Task: estimate the r2SCAN meta-GGA result for monoclinic MgHg2Se3 (Cm).
Answer: CBM effective mass 0.04 m0